PBE+D3(BJ) predicts that GeSSe in P2/m has an average of the 6 shortest interatomic distances from the Ge site of 2.493 Å.
GGA-PBE predicts that monoclinic GeHf2O8Zr in No. 3 has an average of the 6 shortest interatomic distances from the Ge site of 1.953 Å.
GGA-PBE gives monoclinic ordered Ge0.75Si0.25O2 in No. 12 an average of the 6 shortest interatomic distances from the Ge site of 1.911 Å.